First-principles data

According to r²SCAN+rVV10, amorphous (TiO$_{2}$)$_{0.4}$(Nb$_{2}$O$_{5}$)$_{0.173}$(Ta$_{2}$O$_{5}$)$_{0.16}$(HfO$_{2}$)$_{0.267}$ (remark: a learned potential made the glass) has a harmonic heat capacity (500 K) of 0.465 J/(g K) and a harmonic heat capacity (600 K) of 0.482 J/(g K).
According to hybrid DFT (HSE06), Pt substituting for Si (PtSi) in amorphous O$_{45.45}$Si$_{36.36}$N$_{18.18}$ (remark: this method missed its lab check in oxides; a learned potential made the glass; HSE06 spreads holes too much in silica; only 3 of 6 sites gave a value) has a standard deviation over sites of the vertical level above valence band (charge +1 to 0) of 0.75 eV and a standard deviation over sites of the vertical level above valence band (charge -1 to 0) of 0.56 eV.
At the r²SCAN+rVV10 level, amorphous Ag$_{18}$Ge$_{27}$Te$_{30}$Se$_{25}$ (at.%) (remark: a learned potential made the glass) shows a density of 5.85 g/cm³.
According to r²SCAN with HSE06's shift, amorphous SnO$_{2}$–In$_{2}$O$_{3}$–Ga$_{2}$O$_{3}$ (80.2 mol% SnO$_{2}$, 13.2 mol% In$_{2}$O$_{3}$, 6.6 mol% Ga$_{2}$O$_{3}$) (remark: a learned potential made the glass) has a refractive index at 633 nm of 2.091.
At the r²SCAN+rVV10 level, amorphous (SiO$_{2}$)$_{0.605}$(Al$_{2}$O$_{3}$)$_{0.163}$(GeO$_{2}$)$_{0.233}$ (remark: a learned potential made the glass; this method failed its lab check; its conductivities tend to be low) shows a Allen-Feldman thermal conductivity at 300 K of 0.795 W/(m K) and a thermal diffusivity at 300 K of 0.440 mm²/s.
At the DFT (r2SCAN) level, Zr$_{63}$Ti$_{37}$ glass (at.%) (remark: a learned potential made the glass; some cells are partly ordered; this method failed its lab check) shows a total thermal conductivity at 300 K of 5.30 W/(m K), an electronic thermal conductivity at 300 K of 4.68 W/(m K) and a vibrational thermal conductivity at 300 K of 0.62 W/(m K).
According to r²SCAN+rVV10, amorphous As19Si18Se45Te18 (remark: a learned potential made the glass) has a harmonic heat capacity (100 K) of 0.207 J/(g K), a harmonic heat capacity (150 K) of 0.248 J/(g K), a harmonic heat capacity (200 K) of 0.272 J/(g K), a harmonic heat capacity (250 K) of 0.287 J/(g K), a harmonic heat capacity (300 K) of 0.296 J/(g K) and a harmonic heat capacity (400 K) of 0.306 J/(g K).
According to r²SCAN+rVV10, amorphous Ge$_{26}$As$_{15}$Se$_{59}$ (at.%) (remark: a learned potential made the glass) has a density of 4.29 g/cm³.
According to r²SCAN+rVV10, amorphous Si$_{0.6}$Al$_{0.4}$O$_{1.06}$N$_{0.5}$ (remark: a learned potential made the glass) has a harmonic heat capacity (100 K) of 0.219 J/(g K), a harmonic heat capacity (150 K) of 0.379 J/(g K), a harmonic heat capacity (200 K) of 0.520 J/(g K), a harmonic heat capacity (250 K) of 0.640 J/(g K), a harmonic heat capacity (300 K) of 0.739 J/(g K) and a harmonic heat capacity (400 K) of 0.886 J/(g K).
At the r²SCAN+rVV10 level, amorphous Ta50Bi26Nb24 oxide (remark: a learned potential made the glass) shows a density of 7.00 g/cm³.
At the r²SCAN+rVV10 level, amorphous La50Ta50 oxide (remark: a learned potential made the glass) shows a harmonic heat capacity (100 K) of 0.145 J/(g K), a harmonic heat capacity (150 K) of 0.204 J/(g K), a harmonic heat capacity (200 K) of 0.248 J/(g K), a harmonic heat capacity (250 K) of 0.281 J/(g K), a harmonic heat capacity (300 K) of 0.304 J/(g K) and a harmonic heat capacity (400 K) of 0.335 J/(g K).
According to r²SCAN+rVV10, amorphous HfO$_{2}$–SiO$_{2}$–ZrO$_{2}$ (81 mol% HfO$_{2}$, 10 mol% SiO$_{2}$, 9 mol% ZrO$_{2}$) (remark: a learned potential made the glass) has a density of 8.51 g/cm³.
According to r²SCAN with HSE06's shift, amorphous Ge$_{44}$Sb$_{25}$Se$_{31}$ (at.%) (remark: a learned potential made the glass) has a refractive index at 1550 nm of 4.475.
According to r²SCAN with HSE06's shift, amorphous (ZnO)$_{0.586}$(SnO$_{2}$)$_{0.309}$(Ga$_{2}$O$_{3}$)$_{0.105}$ (remark: a learned potential made the glass) has a refractive index at 633 nm of 2.016.
At the r²SCAN+rVV10 level, amorphous In76Si24 oxide (remark: a learned potential made the glass) shows a harmonic heat capacity (100 K) of 0.178 J/(g K), a harmonic heat capacity (150 K) of 0.257 J/(g K), a harmonic heat capacity (200 K) of 0.319 J/(g K), a harmonic heat capacity (250 K) of 0.366 J/(g K), a harmonic heat capacity (300 K) of 0.402 J/(g K) and a harmonic heat capacity (400 K) of 0.449 J/(g K).
At the r²SCAN+rVV10 level, amorphous (Al$_{2}$O$_{3}$)$_{0.5}$(Ta$_{2}$O$_{5}$)$_{0.5}$ (remark: a learned potential made the glass) shows a harmonic heat capacity (500 K) of 0.471 J/(g K) and a harmonic heat capacity (600 K) of 0.492 J/(g K).
At the DFT (r2SCAN) level, Cu$_{43}$Ni$_{16}$Zr$_{11}$B$_{30}$ glass (at.%) (remark: a learned potential made the glass) shows a density of 7.58 g/cm³.
According to r²SCAN+rVV10, amorphous (SiO$_{2}$)$_{0.701}$(Al$_{2}$O$_{3}$)$_{0.201}$(P$_{2}$O$_{5}$)$_{0.097}$ (remark: a learned potential made the glass) has an electronic dielectric constant of 2.23 and a static dielectric constant of 4.39.
According to r²SCAN+rVV10, amorphous Si$_{28}$C$_{57}$O$_{10}$H$_{5}$ (at.%, 2.458 g/cm3) (remark: a learned potential made the glass) has a Cahill-Pohl minimum thermal conductivity at 300 K of 1.6 W/(m K), a Cahill-Pohl minimum thermal conductivity at high temperature of 2.3 W/(m K), a longitudinal speed of sound of 9.42 km/s and a transverse speed of sound of 5.50 km/s.
According to DFT (r2SCAN), amorphous Ca80Al20 (remark: a learned potential made the glass) has a density of 1.67 g/cm³.
According to r²SCAN+rVV10, amorphous Ti35Zr6Te59 oxide (remark: a learned potential made the glass) has a Cahill-Pohl minimum thermal conductivity at 300 K of 0.73 W/(m K), a Cahill-Pohl minimum thermal conductivity at high temperature of 0.78 W/(m K), a longitudinal speed of sound of 3.87 km/s and a transverse speed of sound of 2.19 km/s.
According to r²SCAN+rVV10, amorphous Ba45Zn32Si23 oxide (remark: a learned potential made the glass) has a Cahill-Pohl minimum thermal conductivity at 300 K of 0.65 W/(m K), a Cahill-Pohl minimum thermal conductivity at high temperature of 0.69 W/(m K), a longitudinal speed of sound of 4.07 km/s and a transverse speed of sound of 1.99 km/s.
According to r²SCAN+rVV10, amorphous (Al$_{2}$O$_{3}$)$_{0.527}$(ZrO$_{2}$)$_{0.244}$(TiO$_{2}$)$_{0.153}$(HfO$_{2}$)$_{0.076}$ (remark: a learned potential made the glass) has a harmonic heat capacity (100 K) of 0.190 J/(g K), a harmonic heat capacity (150 K) of 0.327 J/(g K), a harmonic heat capacity (200 K) of 0.445 J/(g K), a harmonic heat capacity (250 K) of 0.540 J/(g K), a harmonic heat capacity (300 K) of 0.613 J/(g K) and a harmonic heat capacity (400 K) of 0.711 J/(g K).
According to r²SCAN+rVV10, amorphous (Al$_{2}$O$_{3}$)$_{0.399}$(TiO$_{2}$)$_{0.406}$(HfO$_{2}$)$_{0.196}$ (remark: a learned potential made the glass) has a mean Born charge (Al) of 3.04 e, a mean Born charge (Hf) of 4.92 e, a mean Born charge (O) of -2.17 e and a mean Born charge (Ti) of 4.52 e.
According to r²SCAN+rVV10, amorphous (HfO$_{2}$)$_{0.578}$(SiO$_{2}$)$_{0.353}$(Al$_{2}$O$_{3}$)$_{0.07}$ (remark: a learned potential made the glass; this method failed its lab check; its conductivities tend to be low) has a Allen-Feldman thermal conductivity (100 K) of 0.325 W/(m K), a Allen-Feldman thermal conductivity (150 K) of 0.440 W/(m K), a Allen-Feldman thermal conductivity (200 K) of 0.524 W/(m K), a Allen-Feldman thermal conductivity (250 K) of 0.586 W/(m K), a Allen-Feldman thermal conductivity (400 K) of 0.696 W/(m K) and a Allen-Feldman thermal conductivity (500 K) of 0.733 W/(m K).
According to r²SCAN+rVV10, amorphous (Ta$_{2}$O$_{5}$)$_{0.415}$(Al$_{2}$O$_{3}$)$_{0.211}$(GeO$_{2}$)$_{0.374}$ (remark: a learned potential made the glass) has a density of 5.87 g/cm³.
At the r²SCAN+rVV10 level, amorphous Ge$_{11}$Te$_{71}$Se$_{18}$ (at.%) (remark: a learned potential made the glass; this method failed its lab check; its conductivities tend to be low) shows a Allen-Feldman thermal conductivity (600 K) of 0.129 W/(m K).
According to r²SCAN+rVV10, amorphous SiO$_{2}$–GeO$_{2}$ (56 mol% SiO$_{2}$, 44 mol% GeO$_{2}$) (remark: a learned potential made the glass; the cells have voids) has a harmonic heat capacity (100 K) of 0.240 J/(g K), a harmonic heat capacity (150 K) of 0.358 J/(g K), a harmonic heat capacity (200 K) of 0.453 J/(g K), a harmonic heat capacity (250 K) of 0.533 J/(g K), a harmonic heat capacity (300 K) of 0.598 J/(g K) and a harmonic heat capacity (400 K) of 0.696 J/(g K).
According to r²SCAN+rVV10, amorphous Si74Y26 oxide (remark: a learned potential made the glass) has an electronic dielectric constant of 2.58 and a static dielectric constant of 6.84.
According to DFT (r2SCAN), amorphous (In$_{2}$O$_{3}$)$_{0.325}$(SnO$_{2}$)$_{0.517}$(SiO$_{2}$)$_{0.159}$ (remark: a learned potential made the glass) has a static dielectric constant of 13.074.
At the r²SCAN+rVV10 level, amorphous (Nb$_{2}$O$_{5}$)$_{0.504}$(HfO$_{2}$)$_{0.496}$ (remark: a learned potential made the glass) shows a density of 5.830 g/cm³, a Young's modulus of 96.912 GPa, a mean coordination of the cations of 5.939, a mean bond length of 2.019 Å and a formation energy of -3.109 eV/atom.
According to DFT (r2SCAN), Ni$_{79}$Co$_{11}$B$_{10}$ glass (at.%) (remark: a learned potential made the glass) has a density of 8.737 g/cm³, a mean coordination of 12.057, a mean bond length of 2.426 Å and a formation energy of 0.056 eV/atom.